Computed values

Task: estimate the TASK result for CoRh3P4S4 in R3.
Answer: directionally averaged hole effective mass (harmonic mean) 0.452 mₑ

Q: What does rVV10 give for C5H9NO6S in P-1 (+3% strain applied along the [001] axis) (remark: doubtful)?
A: The directionally averaged hole effective mass (harmonic mean) is 5.156 mₑ.

Task: estimate the WC result for Li2InBS4 in I-4 (remark: doubtful).
Answer: directionally averaged hole effective mass (harmonic mean) 1.153 mₑ

Task: estimate the LDA result for C9H8ClNO3 in P-1 (P = 3 GPa) (remark: doubtful).
Answer: directionally averaged hole effective mass (harmonic mean) 4.237 mₑ

Q: What does TASK give for RbZnAs in P63/mmc?
A: The directionally averaged hole effective mass (harmonic mean) is 0.171 mₑ.

Task: estimate the GGA-PBEsol result for Ga4Al3P6As in R3m ((10-10)-plane biaxial strain: -1%).
Answer: directionally averaged hole effective mass (harmonic mean) 0.320 mₑ, E_strain 2.340 meV/atom and average in-plane normal stress (+ tensile, − compressive) -1.749 GPa

Task: estimate the r²SCAN+D3(BJ) result for C16H11IO in P1 (P = 2 GPa).
Answer: directionally averaged hole effective mass (harmonic mean) 1.965 mₑ

Q: What does r²SCAN give for CsKSF6 in P312 (remark: doubtful)?
A: The directionally averaged hole effective mass (harmonic mean) is 4.384 mₑ.